DFT results

K₂NaH₂F in Cm was studied in GW (G0W0 from r2SCAN), where its calculated energy band gap equals 6.21 eV.

Cd₂Pb₂SeS₃ in C2 (with the lattice vectors of Cd₂Hg₂SeS₃) was studied in PBEsol, where its calculated energy band gap equals 0.40 eV.

Within r2SCAN, Ag4SiGeO6 in Cm (remark: doubtful: the gap is so narrow that the bands may be crossed or inverted) is found to have a calculated energy band gap of 0.12 eV.

rocksalt CaO (-1% equibiaxial strain in (111)) was studied in MS0, where its calculated energy band gap equals 4.34 eV. As measured, unstrained CaO (NaCl type, Fm-3m) has a band gap of 7.0 eV (approximate value).